1. KNa$_2$Sb (Fm$\bar{3}$m, No. 225): r2SCAN+rVV10 energy of formation -0.59 eV per atom
2. TiSn$_4$O$_{10}$ (P$\bar{1}$, No. 2): DFT (r2SCAN) energy of formation -2.14 eV per atom